bare Cu(111) surface, surface Cu atom (bonded to 9 Cu, and to Br and Hf of the adsorbate; 0.1 Å above the adsorbate-free surface's top heavy atom; one of 2 alike) beside intact adsorbed HfBr4, surface coverage 1.14 nm⁻²; r2SCAN on r2SCAN+rVV10 geometries; ground-state QTAIM charge of Cu 0.08 e; final-state partial charge on Cu from Bader analysis, including the charge of the core hole 0.58 e